DFT results

r²SCAN+SOC gives a Lu atom occupying a La lattice site in Ta$_2$LaN$_4$ in Cmcm, no. 63 (1 in 6) a density of states within about 0.4 eV of the Fermi energy of 0.163 states/eV per atom.
MS-B86bl gives IrMoTiZr in F$\bar{4}$3m, no. 216 a density of states within about 0.4 eV of the Fermi energy of 0.745 states/eV per atom.
DFT-PBEsol gives Hf2Al2Si2C5 in R3m a density of states within about 0.4 eV of the Fermi energy of 0.164 states/eV per atom.
r²SCAN+SOC gives 4H-Ag in P63/mmc a density of states within about 0.4 eV of the Fermi energy of 0.248 states/eV per atom.
N12 predicts that TaNb5W4Mo2 in I4mm has a density of states within about 0.4 eV of the Fermi energy of 0.741 states/eV per atom and a mixing energy relative to Ta$_3$W$_2$Mo and Nb$_3$W$_2$Mo in the P4/mmm structure of -0.337 meV per atom.
DFT-PBEsol gives a Ge atom occupying a Si lattice site (site 1 of 2) in PtMoHf$_2$Si$_2$ in Pmc2$_1$, no. 26 (1 in 8) a density of states within about 0.4 eV of the Fermi energy of 0.622 states/eV per atom.
DFT-PBEsol gives L12 Al$_3$Sc in Pm$\bar{3}$m, no. 221 a density of states within about 0.4 eV of the Fermi energy of 0.325 states/eV per atom.
hybrid DFT (HSE06) gives a neutral Hf vacancy defect (15-fold site) in Ni$_2$IrHf$_5$ in Fmmm, no. 69 (32-atom cell) a density of states within about 0.4 eV of the Fermi energy of 0.696 states/eV per atom.
DFT (LDA) gives Ni$_4$Hf$_3$Si$_4$ in Immm, no. 71 a density of states within about 0.4 eV of the Fermi energy of 0.381 states/eV per atom.
r²SCAN+SOC predicts that a neutral Ti vacancy defect in Ti$_2$La$_5$O$_{12}$ in C2/m, no. 12 (38-atom cell) has a density of states within about 0.4 eV of the Fermi energy of 1.012 states/eV per atom.
hybrid DFT (HSE06) gives a neutral Ni vacancy (next to 2 Au and 6 Sn) in Ni3Au2CuSn6 in P-3m1 (36-atom cell) a density of states within about 0.4 eV of the Fermi energy of 0.328 states/eV per atom.
DFT (LDA) predicts that a Pb atom occupying a Ge lattice site in Co$_7$Zr$_4$Ge$_6$ in Im$\bar{3}$m, no. 229 (1 in 12) has a density of states within about 0.4 eV of the Fermi energy of 0.596 states/eV per atom.
optB88-vdW predicts that Sc$_7$ZrSi in Fmm2, no. 42 has a density of states within about 0.4 eV of the Fermi energy of 1.520 states/eV per atom.
hybrid DFT (HSE06) gives MoNb$_3$ in P4/mmm, no. 123 a density of states within about 0.4 eV of the Fermi energy of 0.970 states/eV per atom.
DFT-PBEsol predicts that a neutral Pb vacancy (site 2 of 2) in LiFePb2O6 in R3 (40-atom cell) has a density of states within about 0.4 eV of the Fermi energy of 0.219 states/eV per atom, a spin polarisation in the vicinity of the Fermi level of -80.27 %, a total magnetic moment per cell of 8.108 Bohr magnetons and a maximum site-projected spin moment of 1.693 Bohr magnetons.
DFT-PBEsol gives CoCrGe in P6$_3$/mmc, no. 194 a density of states within about 0.4 eV of the Fermi energy of 1.056 states/eV per atom, a spin polarisation in the vicinity of the Fermi level of 26.85 % and a maximum site-projected spin moment of 1.644 Bohr magnetons.
WC gives a neutral Ba vacancy (site 1 of 2) in Ba3RuCu2O9 in P-3m1 (30-atom cell) a density of states within about 0.4 eV of the Fermi energy of 0.665 states/eV per atom, a total magnetic moment per cell of 0.001 Bohr magnetons and a maximum site-projected spin moment of 0.000 Bohr magnetons.
DFT (r2SCAN) gives Cu$_8$SiGe in P4/m, no. 83 a density of states within about 0.4 eV of the Fermi energy of 0.247 states/eV per atom and a mixing energy relative to Cu$_4$Ge and Cu$_4$Si in the C2/m structure of 1.044 meV per atom.
DFT-PBEsol predicts that a Sr atom occupying a Ba lattice site in InPt$_2$Ba in P6$_3$/mmc, no. 194 (1 in 8) (remark: doubtful) has a density of states within about 0.4 eV of the Fermi energy of 0.401 states/eV per atom.
MS-B86bl predicts that RuSn2 in I4/mcm has a density of states within about 0.4 eV of the Fermi energy of 0.664 states/eV per atom.
HISS gives a neutral Ga vacancy defect (site 2 of 2) in Ga$_3$AuV$_{12}$ in Pmmm, no. 47 (32-atom cell) a density of states within about 0.4 eV of the Fermi energy of 0.692 states/eV per atom.
HISS gives a neutral Ba vacancy defect in Au$_2$MgCaBa in I$\bar{4}$m2, no. 119 (25-atom cell) a density of states within about 0.4 eV of the Fermi energy of 0.483 states/eV per atom.
v2-sregTM predicts that a Hf atom occupying a Ta lattice site (next to 4 Ga, 8 Ta and 3 Zr) in Ga$_2$Ta$_3$Zr in Fmm2, no. 42 (1 in 18) has a density of states within about 0.4 eV of the Fermi energy of 0.474 states/eV per atom.
BEEF-vdW gives neutral antisite Al on the Zn sublattice (12-fold site) in AlZn$_2$Au$_2$ in P2/c, no. 13 (30-atom cell) a density of states within about 0.4 eV of the Fermi energy of 0.291 states/eV per atom.
DFT (r2SCAN) gives a P atom occupying a B lattice site in Co$_2$B in I4/mcm, no. 140 (12.5% P) a density of states within about 0.4 eV of the Fermi energy of 0.700 states/eV per atom, a spin polarisation in the vicinity of the Fermi level of -64.75 %, a total magnetic moment per cell of 20.55 Bohr magnetons and a maximum site-projected spin moment of 1.468 Bohr magnetons.
optB86b-vdW gives Ti$_5$Zr$_3$N$_8$ in F222, no. 22 a density of states within about 0.4 eV of the Fermi energy of 0.437 states/eV per atom.
DFT (LDA) gives Sc$_8$CN$_3$ in R$\bar{3}$m, no. 166 a density of states within about 0.4 eV of the Fermi energy of 0.734 states/eV per atom.
DFT-PBEsol predicts that the neutral Mg self-interstitial in AuMg$_2$ in Pnma, no. 62 (24-atom cell) has a density of states within about 0.4 eV of the Fermi energy of 0.305 states/eV per atom.
r²SCAN+rVV10 predicts that Co substituting for Fe (next to 8 Fe) in Fe3Al in Fm-3m (1 in 24) has a density of states within about 0.4 eV of the Fermi energy of 0.753 states/eV per atom, a spin polarisation in the vicinity of the Fermi level of -54.47 %, a total magnetic moment per cell of 58.89 Bohr magnetons and a maximum site-projected spin moment of 2.703 Bohr magnetons.
DFT (LDA) predicts that a La atom occupying a Ba lattice site in BiBa$_4$Se$_2$ in I4$_1$/amd, no. 141 (1 in 16) has a density of states within about 0.4 eV of the Fermi energy of 0.754 states/eV per atom.
DFT (r2SCAN) predicts that VTaSi$_2$As$_2$ in P4mm, no. 99 has a density of states within about 0.4 eV of the Fermi energy of 0.243 states/eV per atom.
rev-vdW-DF2 gives Al$_7$Ti$_3$ in P$\bar{1}$, no. 2 a density of states within about 0.4 eV of the Fermi energy of 0.466 states/eV per atom.